Calculated properties

Formula  Symmetry  System  Method  Remark  Result
yttrium–xenon neutral-atom pair in isolation  -  lowest electronic state found, positive if the Xe end is positive  scalar-relativistic r2SCAN  -  permanent dipole moment (PDM) at R = 0.8 Å 0.84 D; permanent dipole moment (PDM) at R = 0.9 Å 1.52 D; permanent dipole moment (PDM) at R = 1 Å 2.08 D; permanent dipole moment (PDM) at R = 1.1 Å 1.92 D; permanent dipole moment (PDM) at R = 1.2 Å 1.10 D; permanent dipole moment (PDM) at R = 1.3 Å 0.96 D
gas-phase ion-pair formation e⁻ + Mo(cod)(CO) → Mo(cod)⁻ + CO⁺ + e⁻  -  cod: 1,5-cyclooctadiene  B2GP-PLYP-D3(BJ)//ωB97X-D3(BJ)  not checked against measurements; a ground state's spin is unsure  thermochemical threshold at 0 K 15.36 eV
Si dangling bond (backed by three O) with added F near the interface of SiO2 on Si(001) (model 4)  -  3.3 Å into the amorphous SiO2 from interface 1  HSE06  one site in one model; its depth differs with its charge; the site was built around H, so may be tight; a lower structure may be missing; not checked against measurements  F detachment energy to a free atom (electron chemical potential at the Si valence band top, positive if bound) 6.08 eV; binding energy referenced to a single F atom in vacuum (Fermi level midway between the Si VBM and CBM, positive for exothermic binding) 6.64 eV
Zr2Si  I4/mcm  interstitial Zr  r2SCAN + defect scattering theory  not checked against measurements  isotropic average of the dilute-limit defect resistivity per at.% 56.7 μΩ cm per at.%; Δρ0,a/c in the dilute limit 73.4 μΩ cm per at.%; residual resistivity increase per at.% of defects along [001], dilute limit 23.3 μΩ cm per at.%
bare W(110)  -  reaction HfCl4 → HfCl3* + Cl* at a full inhibitor layer of thiophene (bound by thiophene → C4H4S*; 2.7 per nm²), 1.48 nm² cell  r2SCAN+rVV10  not checked against measurements; from a constrained structure, not a true saddle  transition-state energy relative to the separated reactants -0.53 eV; energy barrier with respect to the adsorbed state 0.27 eV; change in transition-state energy on inhibition, inhibited minus uninhibited, most favourable site on each surface 2.49 eV
wurtzite GaN doped with Zr (6.25% of cation sites), charge-compensated by cation vacancies (2.08% of cation sites)  -  stress-free, one quasi-random Ga44Zr3N48 cell, single domain  LDA  the same calculation in r2SCAN+rVV10 missed its lab check  piezoelectric charge coefficient (d33) 3.8 pm/V; piezoelectric charge coefficient (d31) -1.8 pm/V; piezoelectric charge coefficient (d15) -3.9 pm/V; effective piezoelectric coefficient d33,f of a clamped film along c 2.77 pm/V
SiMe2Cl2 adsorbed on bare Rh(111)  -  coverage 1.01 per nm², intact  rev-vdW-DF2  at best metastable, as a reacted form is lower in r2SCAN+rVV10  minimum Cl-Rh distance between adsorbate Cl and surface Rh 2.64 Å
bare AlN(10-10)  -  surface Al atom (bonded to 3 N, and to F of the adsorbate; 0.1 Å above the adsorbate-free surface's top heavy atom; Al-N 1.84 to 1.92 Å, Al-adsorbate F 1.68 Å) beside reacted SF6 (split into F3S (on N) and 3 × F (on Al)), coverage 1.08 per nm²  r2SCAN ΔSCF on r2SCAN+rVV10 geometries  its lab check passed, but had no case like this; its calibration, in a metal, may not carry over; other products may be lower  Al 2p3/2 XPS peak position on a binding-energy scale zeroed at the adsorbate-free surface's vacuum level and calibrated with one measured line 77.52 eV
amorphous silicon oxycarbide with 9% C and no H (modelled as Si42C10O64)  -  reaction Si-O + NH3 → Si-NH2 + H-O of one molecule with one Si-O bond, at one 1.61 Å bond picked as typical, with the attacked Si bonded to 4 O, and the leaving O to 2 Si at an angle of 129° to the bond, in the product  r2SCAN+rVV10  the glass is a bond-switching model; the attacked bond doesn't fully break  net charge on the attacked Si by Bader partitioning 3.24 e; net Bader charge on the departing O -1.52 e; Bader charge on the N atom of the molecule -1.64 e; Bader charge on the transferred H atom 0.68 e
(Sr, Si)-codoped w-AlN with Sr on 8.33% and Si on 8.33% of cation sites  -  stress-free, one quasi-random Al40Sr4Si4N48 cell  LDA  not checked against measurements  cell parameter a 3.136 Å; c-axis lattice constant 5.041 Å
perovskite (CaTiO3)_8 cell with N occupying 1 and F occupying 1 of the O positions  -  lowest arrangement found, stress-free, space group P1, pseudocubic axes a ≤ b ≤ c  r2SCAN+rVV10  not checked against measurements; functionals disagree on how polar it is; includes local shifts around the defects  mean polar off-centring of titanium along the a axis 0.018 Å; site-averaged Ti polar displacement δb 0.015 Å; mean polar displacement Δ_Ti along c 0.038 Å
amorphous SiO2 with 4.1 F per nm²  -  C atom (bonded to H and 2 N) of intact adsorbed imidazole, coverage 0.69 per nm²  r2SCAN ΔSCF on r2SCAN+rVV10 geometries  its lab check passed, but had no case like this; one small patch, and a learned potential made the glass; the surface is metastable, as it has a lower form  C 1s XPS peak position on a binding-energy scale zeroed at the adsorbate-free surface's vacuum level and calibrated with one measured line 293.35 eV